Simulation summary

| crystal | symmetry | method | density [g/cm³] | energy above competing phases [meV/atom] | cohesive energy [eV/atom] |
|---|---|---|---|---|---|
| In8Ge6O20(BO4)(PO4) | P1 | r²SCAN | 5.58 | 45 | 4.87 |